elementary step CH3C(O)2CHC(CH)O* + O* → CH3C(O)2CHC(C)O* + OH* on Mo(110) | r2SCAN+rVV10//rev-vdW-DF2 (remark: not checked against measurements) | reaction energy for separately adsorbed reactants and products 0.78 eV